BaIr$_2$B$_2$ (I4/mmm, tetragonal), B 1s XPS peak, reference: ZrB2, in space group 191; r2SCAN meta-GGA; BE relative to E$_F$: 188.06 eV; XPS chemical shift: 0.16 eV; initial-state contribution to the core-level shift: 0.54 eV; screening correction to the initial-state core-level shift: -0.38 eV
YAu$_2$ (I4/mmm, tetragonal), Au 4f XPS peak, reference: gold, in space group 225; r2SCAN meta-GGA; BE relative to E$_F$: 84.68 eV; XPS chemical shift: 0.68 eV; initial-state contribution to the core-level shift: 0.57 eV; screening correction to the initial-state core-level shift: 0.11 eV
HfCo2Si2 (I4/mmm), Hf 4f core level, reference: hafnium, in space group 194; r2SCAN meta-GGA; BE relative to E$_F$: 14.84 eV; XPS chemical shift: 0.64 eV; initial-state contribution to the core-level shift: 0.58 eV; screening correction to the initial-state core-level shift: 0.07 eV
platinum digermanide (Pnnm, orthorhombic), Ge 3d XPS peak, reference: germanium, in space group 227; r2SCAN meta-GGA; BE relative to E$_F$: 28.84 eV; XPS chemical shift: -0.52 eV; initial-state contribution to the core-level shift: -0.18 eV; screening correction to the initial-state core-level shift: -0.34 eV
1T''-niobium ditelluride, Te 3d XPS peak, reference: NiTe2, in space group 164; r2SCAN meta-GGA; BE relative to E$_F$: 572.24 eV; XPS chemical shift: -0.38 eV; initial-state contribution to the core-level shift: -0.75 eV; screening correction to the initial-state core-level shift: 0.37 eV
Ca5Ir3O12 (P-62m), Ir 4f core level, reference: iridium, in space group 225; r2SCAN meta-GGA; BE relative to E$_F$: 61.14 eV; XPS chemical shift: 0.34 eV; initial-state contribution to the core-level shift: 0.87 eV; screening correction to the initial-state core-level shift: -0.53 eV
LaNiIn$_4$ (Cmcm, orthorhombic), Ni 2p XPS peak, reference: NiAl, in space group 221; r2SCAN meta-GGA; BE relative to E$_F$: 852.37 eV; XPS chemical shift: -0.43 eV; initial-state contribution to the core-level shift: -0.36 eV; screening correction to the initial-state core-level shift: -0.07 eV
rock-salt zirconium nitride (Fm-3m, cubic), Zr 3d5/2 XPS peak; HSE06 hybrid DFT; BE relative to E$_F$: 178.88 eV
SrRh2 (Fd-3m), Sr 3d core level, reference: strontium, in space group 225; r2SCAN meta-GGA; BE relative to E$_F$: 131.76 eV; XPS chemical shift: -2.44 eV; initial-state contribution to the core-level shift: -2.59 eV; screening correction to the initial-state core-level shift: 0.15 eV
Ti$_2$CN (P4/mmm, tetragonal), C 1s XPS peak; HSE06 hybrid DFT; BE relative to E$_F$: 281.76 eV
L12 MnNi3 (Pm-3m), Mn 2p core level, reference: ferromagnetic MnP, in space group 62; r2SCAN meta-GGA; BE relative to E$_F$: 638.48 eV; XPS chemical shift: -0.22 eV; initial-state contribution to the core-level shift: -1.08 eV; screening correction to the initial-state core-level shift: 0.87 eV
ZrTi$_7$N$_8$ (Fm-3m, cubic), Zr 3d5/2 XPS peak; HSE06 hybrid DFT; BE relative to E$_F$: 178.57 eV
VGe2 (P6222), Ge 3d core level, reference: germanium, in space group 227; r2SCAN meta-GGA; BE relative to E$_F$: 28.94 eV; XPS chemical shift: -0.42 eV; initial-state contribution to the core-level shift: -0.06 eV; screening correction to the initial-state core-level shift: -0.36 eV
Sm$_5$Si$_3$C (P6$_3$/mcm, hexagonal), Si 2p XPS peak, reference: silicon, in space group 227; r2SCAN meta-GGA; BE relative to E$_F$: 97.36 eV; XPS chemical shift: -1.43 eV; initial-state contribution to the core-level shift: -0.79 eV; screening correction to the initial-state core-level shift: -0.64 eV
CuV$_2$S$_4$ (Fd-3m, cubic), S 2p XPS peak, reference: 2H-TaS2, in space group 194; r2SCAN meta-GGA; BE relative to E$_F$: 160.92 eV; XPS chemical shift: 0.11 eV; initial-state contribution to the core-level shift: 0.36 eV; screening correction to the initial-state core-level shift: -0.25 eV
BaPtSi (P2$_1$3, cubic), Ba 3d XPS peak, reference: barium, in space group 229; r2SCAN meta-GGA; BE relative to E$_F$: 779.67 eV; XPS chemical shift: -0.83 eV; initial-state contribution to the core-level shift: -1.39 eV; screening correction to the initial-state core-level shift: 0.56 eV